First-principles data

According to GGA-PBEsol, the [011]-oriented step edge on the (100) face of Ni (Fm-3m) (no reconstruction, monolayer-high) (remark: not checked against measurements; fitted to a few narrow terraces) has a step-step interaction coefficient A (energy per unit length A/w², terrace width w) of 51 meV Å.